optB88-vdW on rev-vdW-DF2 geometries run on clean AlN(10-10) surface, ordered monolayer of the alcohol C8H18O (R-OH → RO* + H*, R = octyl, H* on a surface anion), packing density 2.59 molecules/nm², 2 per supercell (remark: not checked against measurements) finished: reaction energy per molecule (from the uncoated surface and the gas, negative if favourable) = -4.04 eV
ωB97M-V//r2SCAN+rVV10 run on CoCp(CO)2 adsorbed on hydroxylated bixbyite In2O3(111), with 3.4 bridging OH per nm², coverage 0.56 per nm², intact (remark: not checked against measurements; a bond of the surface opens) finished: adsorption energy (negative if bound) = -0.98 eV
r2SCAN with semicore states run on amorphous In-Ga-Zn-O (In:Ga:Zn = 3:2:1), O atom (bonded to 2 In and 2 Ga at 1.94 to 2.37 Å), defect-free, melt-quenched sample 3 (remark: such values missed their lab check; a learned potential made the glass) finished: quadrupole coupling C_Q of ¹⁷O = -3.09 MHz
r2SCAN on HSE06 geometries run on monoclinic HfO2, defect pair of a Sc-for-Hf substitution and a F-for-O substitution, charge +1, spin 1/2, on the O site with 3 Hf at a mean 2.08 Å, about C1 symmetry, nucleus: Hf with 7 O at 2.04 to 2.23 Å, 2.23 Å from the atom with the most spin (remark: the isotropic part lacks core polarization) finished: isotropic ¹⁷⁷Hf hyperfine coupling a = -14.0 MHz, axial ¹⁷⁷Hf hyperfine coupling b (A∥ = a + 2b) = -0.54 MHz
HSE06 on r2SCAN geometries run on amorphous In-Ga-Zn-O (In:Ga:Zn = 5:1:6), O atom (bonded to 1 In and 3 Zn; 3.94 Å from the defect) at interstitial H (charge -1; as H on metal; nearest metals Zn at 1.6 Å, In at 2.0 Å, Zn at 2.4 Å, Zn at 2.6 Å and Zn at 3.2 Å) (remark: such values missed their lab check; a learned potential made the glass; usually not the lowest form at this charge; includes a lasting rearrangement of the glass) finished: quadrupole coupling C_Q of ¹⁷O = 2.57 MHz
LDA run on wz-GaN:Ca,Ge with 4.17% Ca and 4.17% Ge as percentages of all cation sites, stress-free, Ga44Ca2Ge2N48 SQS supercell, one configuration (remark: not checked against measurements) finished: static permittivity perpendicular to c (at fixed strain) = 9.94, static permittivity along c (at fixed strain) = 10.93
r2SCAN ΔSCF on r2SCAN+rVV10 geometries run on bare Co(0001), S atom (bonded to H and C, and to 2 Co of the surface) of intact adsorbed BuSH, coverage 1.19 per nm² (remark: not checked against measurements; at best metastable, as a reacted form is lower) finished: core-level S 2p3/2 binding-energy shift (relative to S bonded to H and C in gaseous BuSH, after adding the adsorbate-free surface's work function) = -0.20 eV, initial-state part of the S 2p3/2 shift (relative to S bonded to H and C in gaseous BuSH, after adding the adsorbate-free surface's work function) = 3.01 eV, final-state (screening) part of the S 2p3/2 shift (relative to S bonded to H and C in gaseous BuSH, after adding the adsorbate-free surface's work function) = -3.21 eV
transition-state theory on HSE06-D3(BJ)//r2SCAN+rVV10 with a ωB97M-V cluster correction run on α-cristobalite SiO2(101) with 4.9 single silanols per nm², reaction O-BH2* + H2O → O-BH(OH)* + H2 (co-reactant's ligand exchange; following O-H* + BH3 → O-BH2* + H2; the grafted B is bonded to one O of the surface), 1.63 nm² cell (remark: r2SCAN+rVV10 missed its lab check on barriers) finished: log10 of the rate of crossing the barrier in s⁻¹ (from the gas at 1 Torr, per free site, 100 °C) = -1.2, log10 of the rate of crossing the barrier in s⁻¹ (from the gas at 1 Torr, per free site, 200 °C) = -1.0, log10 of the rate of crossing the barrier in s⁻¹ (from the gas at 1 Torr, per free site, 300 °C) = -0.8, log10 of the rate of crossing the barrier in s⁻¹ (from the gas at 1 Torr, per free site, 400 °C) = -0.7, log10 of the rate constant of crossing the barrier in s⁻¹ (from the adsorbed state, 100 °C) = 0.4, log10 of the rate constant of crossing the barrier in s⁻¹ (from the adsorbed state, 200 °C) = 2.8
LAK on r2SCAN geometries run on amorphous In-Ga-Zn-O (In:Ga:Zn = 1:1:2), O atom (of a hydroxyl; neighbours Zn at 2.04 Å (which has 5 O), Ga at 2.10 Å (5 O), Zn at 2.15 Å (5 O); H at 0.973 Å; 0.97 Å from the defect) at interstitial H (charge -1; as a hydroxyl; nearest metals Zn at 2.5 Å, Ga at 2.5 Å, Zn at 2.6 Å, Ga at 2.7 Å and Zn at 2.8 Å) (remark: such values missed their lab check; a learned potential made the glass; metals trap two of the electrons, and in HSE06 such forms are almost never as stable as charge +1; includes a lasting rearrangement of the glass) finished: quadrupole coupling C_Q of ¹⁷O = -6.10 MHz, field-gradient asymmetry η = 0.42
PBEsol ΔSCF on r2SCAN geometries run on GaAs, defect pair of a N-for-As substitution and a Mg-for-Ga substitution, charge -1, atom: N with 3 Ga at 2.02 Å and 1 Mg at 2.12 Å, part of the defect (remark: such values missed their lab check; one k-point can split like atoms by about 0.3 eV) finished: core-level N 1s binding-energy shift (relative to N on As's site at charge 0) = -0.63 eV
DD-r2SCAN + one-dimensional multiphonon theory with HSE06 coupling run on 4H-SiC (No. 186), defect pair of H in an interstitial position and antisite Si on the C sublattice, hexagonal C site, spin moment 0 μB in charge state +1 and 1 μB in charge state 0, metastable in charge state +1 (remark: one charge is never the lowest (negative U); one vibration describes it poorly; from an extrapolated curve; near or past the s-wave limit, so it only shows fast capture; such values missed their lab check badly, and real capture can be far faster) finished: direct multiphonon capture cross-section at 300 K (electron capture at charge +1) = 7.3e-13 cm²
binary-encounter-Bethe (BEB) theory on G0W0 levels//ωB97X-D3(BJ) run on gaseous C2H, name: ethynyl radical (remark: not checked against measurements) finished: electron energy at the peak of the ionization cross section = 73 eV